{"formula": "Al1 Cl2 Cu1 F2", "sg": "No. 99", "xc": "LDA", "enthalpy of formation [eV per atom]": -2.0}
{"formula": "Re1 Si1 Ti1", "sg": "No. 189", "case": "+3% axial strain in the [0001] direction", "xc": "SevenNet-l3i5 (machine-learned potential)", "V/N [Å3/atom]": 15}
{"formula": "Al3 As4 Ga1", "sg": "No. 8", "xc": "HSE06@PBE", "calculated smallest valence-to-conduction band gap at the same k-point [eV]": 1.763, "measured": "Ga0.25Al0.75As (alloy, F-43m): smallest direct gap = 2.42 eV (300 K, Schottky barrier photoresponse)"}
{"formula": "O7 Sc1 Si2 Y1", "sg": "No. 5", "case": "ε_biax = -1.5% in the (001) plane", "xc": "LDA", "harmonic average of the effective mass of holes over crystal directions [m_e]": 2.501}
{"formula": "Ga1 In1 P1 Sb1", "sg": "No. 25", "case": "ε_biax = +2.4% in the (100) plane", "xc": "PBE+D3+SOC", "lowest optical phonon frequency at Γ (imaginary shown as negative) [cm^-1]": 57.79}
{"formula": "Ge1 Mg1 O6 Sc2", "sg": "No. 14", "case": "at 10 GPa", "xc": "MACE-MPA-0 (machine-learned potential)", "V/N [Å3/atom]": 10}
{"formula": "As1 Au1 K2", "sg": "No. 63", "xc": "HSE06@PBE", "calculated electronic band gap [eV]": 1.5}
{"formula": "Bi1 Rb1 Te2", "sg": "No. 194", "xc": "PBE", "compression modulus [GPa]": 24}